Simulation summary

Formula; Space group; System; Functional; Remark; Result
SnPt3Te8; P2/m; ε_biax = -4.5% in the (010) plane, all other strains zero; DFT-r2SCAN; -; "mean nearest-neighbor separation 2.690 Å; minimum first-shell distance around Sn 2.831 Å; largest Sn–ligand distance in the first coordination shell 2.910 Å"
Y3CoAl3Si2; P-62m; under +1.5% shear between [0001] and [1-100]; DFT-r2SCAN; -; "mean nearest-neighbor separation 2.679 Å; minimum first-shell distance around Co 2.586 Å; largest Co–ligand distance in the first coordination shell 2.775 Å"
Cs2LiCrBr6; P-3m1; up-up-down magnetic order; DFT-PBEsol; -; mean nearest-neighbor separation 2.761 Å
SrC6; Pm-3m; in the SrB6 lattice; DFT-r2SCAN; -; "mean nearest-neighbor separation 1.541 Å; mean bond length between the C site and its 5 nearest neighbours 1.898 Å"
K4WO5; I4; ε_biax = +2% in the (110) plane, all other strains zero; DFT-HSE06; -; "mean nearest-neighbor separation 2.165 Å; minimum first-shell distance around W 1.794 Å; largest W–ligand distance in the first coordination shell 1.895 Å"
digallium trisulfide (Ga2S3); Cm; uniaxial ε_[001] = +1.6%, ε_⊥ = 0; DFT-r2SCAN; -; "mean nearest-neighbor separation 2.241 Å; minimum first-shell distance around Ga 2.186 Å; largest Ga–ligand distance in the first coordination shell 2.380 Å"
NaCaPbNbO6; F-43m; in the NaSrPbNbO6 lattice; DFT-HSE06; -; "mean nearest-neighbor separation 2.160 Å; mean bond length between the Ca site and its 12 nearest neighbours 2.883 Å"
wurtzite-derived Mg2PN3; -; ε_biax = +2.4% in the (100) plane, all other strains zero; DFT-HSE06; -; "mean nearest-neighbor separation 1.790 Å; minimum first-shell distance around N 1.621 Å; largest N–ligand distance in the first coordination shell 1.707 Å"
Cu4As6N12O; I-43m; in the Cu4P6N12O lattice; DFT-r2SCAN; -; "mean nearest-neighbor separation 1.764 Å; mean bond length between the As site and its 4 nearest neighbours 1.743 Å"
MgAu2Ga; P63/mmc; ε_biax = +1.5% in the (11-20) plane, all other strains zero; DFT-r2SCAN; -; "mean nearest-neighbor separation 2.723 Å; minimum first-shell distance around Ga 2.662 Å; largest Ga–ligand distance in the first coordination shell 2.686 Å"
GeSb2SeTe3; Pm; -3% biaxial strain in the (001) plane, other dimensions held; rev-vdW-DF2; -; "mean nearest-neighbor separation 2.891 Å; minimum first-shell distance around Sb 2.943 Å; largest Sb–ligand distance in the first coordination shell 3.156 Å"
TaPt; Pm-3m; in the TaCo lattice; DFT-r2SCAN; -; "mean nearest-neighbor separation 2.661 Å; mean bond length between the Pt site and its 8 nearest neighbours 2.661 Å"
ZnSnSSe; P63mc; ε_biax = +1% in the (0001) plane, all other strains zero; r²SCAN+rVV10; -; "mean nearest-neighbor separation 2.499 Å; minimum first-shell distance around Sn 2.628 Å; largest Sn–ligand distance in the first coordination shell 2.805 Å"
Li3Ge; Fm-3m; -; DFT-PBEsol; doubtful; "mean nearest-neighbor separation 2.667 Å; unit-cell edge length a 6.160 Å; mean bond length between the Li site and its 8 nearest neighbours 2.667 Å"
ScCa2TaO6; Fm-3m; in the ScPb2TaO6 lattice; DFT-HSE06; -; "mean nearest-neighbor separation 2.170 Å; mean bond length between the Ca site and its 12 nearest neighbours 2.875 Å"
Ge2Se3; Pnma; in the Ge2S3 lattice; r²SCAN+rVV10; -; "mean nearest-neighbor separation 2.498 Å; mean bond length between the Se site and its 3 nearest neighbours 2.520 Å"
hexagonal molybdenum monophosphide; -; under +1.2% shear between [11-20] and [0001]; DFT-r2SCAN; -; "mean nearest-neighbor separation 2.441 Å; minimum first-shell distance around Mo 2.441 Å; largest Mo–ligand distance in the first coordination shell 2.466 Å"
Sc4AlInSi4; P4/m; under +2.25% shear between [110] and [001]; DFT-r2SCAN; -; "mean nearest-neighbor separation 2.570 Å; minimum first-shell distance around Al 2.578 Å; largest Al–ligand distance in the first coordination shell 2.578 Å"
SrZrSb; I4/mmm; ε_biax = +3.6% in the (001) plane, all other strains zero; DFT-r2SCAN; -; "mean nearest-neighbor separation 3.218 Å; minimum first-shell distance around Sb 3.120 Å; largest Sb–ligand distance in the first coordination shell 3.788 Å"
ZrTiPd2Si4; Pm; ε_biax = +1.5% in the (001) plane, all other strains zero; DFT-r2SCAN; -; "mean nearest-neighbor separation 2.508 Å; minimum first-shell distance around Ti 2.535 Å; largest Ti–ligand distance in the first coordination shell 2.949 Å"
InTaO4; Cmcm; -2.4% biaxial strain in the (001) plane, other dimensions held; DFT-HSE06; -; "mean nearest-neighbor separation 1.876 Å; minimum first-shell distance around Ta 1.803 Å; largest Ta–ligand distance in the first coordination shell 1.882 Å"
Ag2ZnSiS4; Pc; uniaxial ε_[001] = +1.5%, ε_⊥ = 0; DFT-HSE06; -; "mean nearest-neighbor separation 2.269 Å; minimum first-shell distance around Si 2.134 Å; largest Si–ligand distance in the first coordination shell 2.139 Å"
Pt4Zr4CN; C2/m; in the Hf4Zr4CN lattice; DFT-PBEsol; -; "mean nearest-neighbor separation 2.261 Å; mean bond length between the Pt site and its 3 nearest neighbours 2.282 Å"
MgCd4Zn3S8; P3m1; uniaxial ε_[0001] = +1.6%, ε_⊥ = 0; DFT-r2SCAN; -; "mean nearest-neighbor separation 2.432 Å; minimum first-shell distance around Mg 2.449 Å; largest Mg–ligand distance in the first coordination shell 2.467 Å"
Ti4Ga2S; C2/m; in the Zr4Ga2S lattice; DFT-r2SCAN; -; "mean nearest-neighbor separation 2.522 Å; mean radius of the first coordination shell around the titanium site 2.498 Å"
SrRu2Ga5; Immm; +1.5% shear strain between [010] and [100]; DFT-r2SCAN; -; "mean nearest-neighbor separation 2.561 Å; minimum first-shell distance around Sr 3.317 Å; largest Sr–ligand distance in the first coordination shell 3.980 Å"
Cs2Rb2HgSb2; R-3m; ε_biax = +2% in the (0001) plane, all other strains zero; DFT-HSE06; -; "mean nearest-neighbor separation 3.378 Å; minimum first-shell distance around Sb 2.676 Å; largest Sb–ligand distance in the first coordination shell 2.676 Å"
UCoGa5; P4/mmm; ε_biax = +1.5% in the (001) plane, all other strains zero; DFT-r2SCAN; -; "mean nearest-neighbor separation 2.618 Å; minimum first-shell distance around Co 2.486 Å; largest Co–ligand distance in the first coordination shell 2.486 Å"
Ga7As5Sb2; R3m; in the In7As5Sb2 lattice; DFT-r2SCAN; -; "mean nearest-neighbor separation 2.653 Å; mean bond length between the Ga site and its 4 nearest neighbours 2.704 Å"
Ba4Sr3MgGe4; Pm; +2.25% biaxial strain in the (001) plane, other dimensions held; DFT-HSE06; -; "mean nearest-neighbor separation 3.259 Å; minimum first-shell distance around Ge 2.934 Å; largest Ge–ligand distance in the first coordination shell 3.897 Å"
Al3PAsSb; P3m1; in the Ga3PAsSb lattice; DFT-r2SCAN; -; "mean nearest-neighbor separation 2.439 Å; mean bond length between the Al site and its 4 nearest neighbours 2.493 Å"
FePt5; C2/m; +2% biaxial strain in the (100) plane, other dimensions held; DFT-PBEsol; -; "mean nearest-neighbor separation 2.721 Å; minimum first-shell distance around Fe 2.702 Å; largest Fe–ligand distance in the first coordination shell 2.794 Å"